- NaZn4Sb2As (space group #166): r²SCAN magnetization M 0.00 μ_B/atom
- WOs (space group #63): PBE magnetization M 0.00 μ_B/atom
- Li5PO (space group P21/m): r2SCAN+rVV10 density 1.68 g/cm^3, cohesive energy Ec 3.35 eV/atom
- HfTeSe (space group C2/m): r2SCAN+rVV10 average volume per atom 28.3 Å^3/atom
- Sr2CrRuO6 (space group #36): r2SCAN+U magnetization M 0.00 μ_B/atom
- CrTiO4 (space group #109): r2SCAN+U average volume per atom 10.0 Å^3/atom
- K7Au2O3I3 (space group #38): HSE06 theoretical Eg (direct) 3.27 eV
- Ti4NiAg (space group #123): r²SCAN compression modulus 134 GPa
- BaLa2FeS5 (space group #140): PBE maximum on-site magnetic moment 3.01 Bohr magnetons, magnetization 0.00 T, magnetic energy difference ΔE = E_other − EFM (lowest-energy other order) -7 meV per magnetic atom
- cadmium telluride: r²SCAN magnetization M 0.00 μ_B/atom
- V4FeOsSi2 (space group #6), treated as non-magnetic: r²SCAN E_form -0.47 eV/atom
- BaLaF5 (space group #123): r²SCAN E_form -4.35 eV/atom